DFT results

AgAuCuTaTe4 [P222]
functional: PBEsol
remark: without LO-TO splitting
highest Γ-point phonon frequency: 208 cm^-1